First-principles data

With GGA-PBEsol, we obtain for PbMgSe$_2$ (space group R3m, #160) a CBM effective mass of 0.48 m₀. Calculations on SnCdSi$_2$O$_7$ (space group C2, #5) (ε$_{biax}$ = -1.5% in the (001) plane) with GGA-PBE yield a CBM effective mass of 0.36 m₀. Calculations on a freestanding sheet of BiSbSeTe$_2$ with rSCAN yield a CBM effective mass of 0.11 m₀. With LDA, we obtain for wurtzite aluminium antimonide (space group P6$_3$mc, #186) (+2.25% (0001) biaxial strain, out-of-plane dimension fixed) a CBM effective mass of 0.14 m₀. As measured, unstrained AlSb (F-43m) has an electron mass of 0.39 m_e (300 K). Calculations on selenium disulphide (space group C2, #5) (at 4 GPa) with r2SCAN+D3(BJ) (remark: doubtful) yield a CBM effective mass of 1.00 m₀. Calculations on yttrium(III) oxide (space group R$\bar{3}$c, #167) (ε$_{biax}$ = -1.5% in the (0001) plane) with GGA-PBEsol yield a CBM effective mass of 0.47 m₀. Calculations on zirconium orthosilicate (space group P321, #150) with revTPSS yield a CBM effective mass of 0.77 m₀. Calculations on Sn2SSe3 (space group C2/m) (-1% biaxial strain in the (100) plane) with PBEsol+D3 (remark: doubtful) yield a CBM effective mass of 0.29 m₀.